Simulation summary

Compound & Symmetry & System & Method & Length of lattice vector a [Å] & Length of lattice vector c [Å] & Density [g/cm3] & Nearest-neighbor distance averaged over all atoms [Å] & Minimum distance from P to its nearest neighbors [Å] & Largest P–ligand distance in the first coordination shell [Å] \\
\hline
In$_4$P$_3$As & R-3m & biaxially strained by -2.4% in the (10-10) plane & GGA-PBEsol & 3.936 & 37.35 & 6.388 & 2.705 & 2.690 & 2.788 \\